{"compound": "interstitial O near the interface of amorphous SiO2 on amorphous InGaZnO4", "system": "0.4 Å into the amorphous InGaZnO4 from interface 2, bonded to 1 O + 1 Si at charge +1, bonded to 1 Si + 1 Zn at charge -2", "method": "HSE06", "remark": "one site in one model; the glass itself may hold the carrier; the defect moves or rebonds away from this site; this method missed its lab check", "(+1/0) charge transition level above the a-InGaZnO4 VBM [eV]": 0.74, "trap depth below the conduction band of amorphous InGaZnO4, +1/0 transition [eV]": 1.88, "(+1/0) charge transition level above the a-SiO2 VBM [eV]": 1.90, "trap depth below the conduction band of amorphous SiO2, +1/0 transition [eV]": 5.57}
{"compound": "V_O–S complex near the a-Al2O3/a-InGaZnO4 interface", "system": "0.2 Å into the amorphous InGaZnO4 from interface 1", "method": "TASK", "remark": "one site in one model; the same calculation in HSE06 missed its lab check", "(+2/0) charge transition level above the a-InGaZnO4 VBM [eV]": 1.34}
{"compound": "V_O defect in the interface region of a-HfO2 on a-InGaZnO4", "system": "2.7 Å into the amorphous InGaZnO4 from interface 1, at a site bonded to 1 Ga + 1 In + 1 Zn", "method": "HSE06", "remark": "one site in one model; a metastable level; the glass itself may hold the carrier; this method missed its lab check", "(+1/0) charge transition level above the a-InGaZnO4 VBM [eV]": 2.45, "trap depth below the conduction band of amorphous InGaZnO4, +1/0 transition [eV]": 0.17, "(+1/0) charge transition level above the a-HfO2 VBM [eV]": 2.20, "trap depth below the conduction band of amorphous HfO2, +1/0 transition [eV]": 3.35}